First-principles data

At the PBE level, a two-dimensional structure of MoTe2 (in-plane strain: +1.2%, biaxial) shows a VBM depth below vacuum of 4.94 eV.